Computed values

compound & space group & case & theory & remark & result \\
\hline
Al(CH3)ClI* → Al(CH3)I* + Cl* on Al/Cu-terminated θ-CuAl2(101) & - & - & rev-vdW-DF2 & this method missed its lab check & activation barrier from the adsorbed reactant 0.06 eV; energy of the transition state relative to the gas-phase reactant -1.51 eV \\
clean (100) surface of TiN & - & one impact of a neutral 5 eV O atom, incident along the normal, on a line that passes 1.08 Å from N at the top and 1.12 Å from Ti 0.2 Å below the top, slab at 0 K, at the moment of the greatest force on the projectile & RPBE on r2SCAN geometries & not checked against measurements; one trajectory, not a mean & potential energy (relative to the slab at rest and the projectile far away) 2.41 eV \\
bilayer model 2 of a-SiO2 on top of a-InGaZnO4 & - & Si atom (bonded to 4 O at 1.62 to 1.65 Å; 2.8 Å from the defect's centre; 1.1 Å into the amorphous SiO2 from the interface) at an O vacancy with added H (charge +1; 1.0 Å into the amorphous InGaZnO4 from the interface) in a stack & r2SCAN ΔSCF on HSE06 geometries & atoms' shifts narrowly missed their lab check; one small model of the interface; includes a wider rearrangement of the stack; the frozen core made Si's shifts 12% too large in test molecules & core-level Si 2p binding-energy shift (relative to the same atom without the defect) 0.83 eV \\
hydroxylated α-Al2O3(0001), with 15.3 bridging OH per nm² & - & band of the O-H stretch of hydrogen-bonded OH bonded to two Al and Hf (2 modes per cell) at the reacting site after the step O-H* + HfBr4 → O-HfBr3* + HBr, 1.4 nm² cell & PBEsol & not checked against measurements; the product may have lower forms & infrared intensity (per cell, field normal to the surface) 13 km/mol \\
α-quartz SiO2 & P3221 & Ga on Si's site next to P on Si's site, in its lowest form at each charge & HSE06 & the supercell may bias an open shell's anisotropy; not checked against measurements & slope of the formation energy with tensile biaxial strain in the (001) plane (charge +1, Fermi level at the valence band top) -1 meV/%; slope of the formation energy with tensile strain under uniaxial stress along [100] (charge +1, Fermi level at the valence band top, minimum over orientations) -30 meV/%; slope of the formation energy with tensile strain under uniaxial stress along [100] (charge +1, Fermi level at the valence band top, maximum over orientations) 31 meV/% \\
amorphous 1:3:6 indium-gallium-zinc oxide & - & O atom (bonded to 1 Ga and 2 Zn; 2.73 Å from the defect) at interstitial H (charge -1; as H on metal; nearest metals Zn at 1.7 Å, Ga at 1.9 Å, Zn at 2.1 Å, Ga at 2.4 Å and Zn at 2.9 Å) & HSE06 on r2SCAN geometries & such values missed their lab check; a learned potential made the glass; usually not the lowest form at this charge & quadrupole coupling C_Q of ¹⁷O 4.93 MHz \\
monoclinic ZrO2 & P21/c & Se on O's site, on the O site with 4 Zr neighbours at a mean 2.21 Å, net spin 1 μB at charge +5 and 0 μB at charge +4 & HISS & it has rearranged away from the named sites; one charge is never the lowest (negative U); an unsure charge correction; such values missed their lab check & emission width at 0 K (electron capture at charge +5) 0.53 eV \\
shorted metal-ferroelectric-metal structure of Pca2_1 Hf0.5Zr0.5O2(001) with Ti-terminated TiN(111) as top and bottom electrodes & - & 8 cation planes thick, ordered alloy, rock-salt TiN strained to fit the film, single domain, polarization counted from cubic fluorite, with Al in place of all the outermost cations and 1/2 O removed for each outermost cation at its top interface & TASK on r2SCAN+rVV10 geometries & not checked against measurements; an interface reacted & difference between the polarities in the two interfaces' mean electron barrier (polarized up minus down) -0.24 eV \\
a-InGaZnO4 & - & O atom (bonded to 3 In and 1 Zn; 3.13 Å from the defect) at an O vacancy with one H 2.2 Å away (charge -1; as H on metal; the missing O was bonded to 1 In, 1 Ga and 1 Zn; the metals nearest to the vacant site are In at 1.6 Å, Ga at 1.7 Å, Zn at 2.5 Å, Zn at 2.7 Å and Ga at 3.7 Å) & r2SCAN & not checked against measurements; a learned potential made the glass; metals trap two of the electrons, and in HSE06 such forms are almost never as stable as charge +1; without the cell's charged background, about 0.2 eV higher per unit of positive charge; with the core hole its sign may differ & initial-state O 1s binding-energy shift (relative to its element's mean in the defect-free film) 0.28 eV; initial-state O 1s binding-energy shift (relative to the same atom without the defect) 0.01 eV \\
adsorbate-free Cu(111) & - & C atom (in C8H13Pt; bonded to 3 H and Pt; one of 2 alike) of the adsorbed product of the step Pt(MeCp)Me3 → Pt(MeCp)Me2* + Me*, coverage 1.14 per nm² & r2SCAN on r2SCAN+rVV10 geometries & the product may have lower forms & Bader charge of C (ground state) -0.14 e; Bader charge of C (with the core hole, counting its charge) -1.07 e; adsorbate's gain of Bader electrons with the core hole (which overstates the charge transfer) 0.61; range of the initial-state C 1s shifts over the like atoms (highest less lowest) 0.09 eV \\
rock-salt-structured MgO with Mg-site Be substitution (6 in 16 f.u.) & - & one quasi-random cell, stress-free, space group P1, pseudocubic axes a ≤ b ≤ c, single domain at 0 K and fixed strain & PBEsol & the same calculation in r2SCAN+rVV10 missed its lab check; the rock-salt cell is probably only metastable; the rock-salt cell is far from its ideal form; r2SCAN+rVV10 misses the rise in permittivity seen in real (Be,Mg)O films & static permittivity along b 7.01; static permittivity along c 16.5 \\
Ge(111), with one H on each top Ge atom & - & etch step (*Ge)3Ge• + BCl3(g) → (*Ge)3GeCl + BCl2(g) (the dangling bond taking Cl from BCl3), 1.25 nm² cell & r2SCAN+rVV10 & not checked against measurements & reaction energy (from the separated reactants to the separated products) 1.19 eV; reaction energy (from the separated reactants to the adsorbed products, before desorption) 0.94 eV; desorption energy of the gaseous product 0.25 eV \\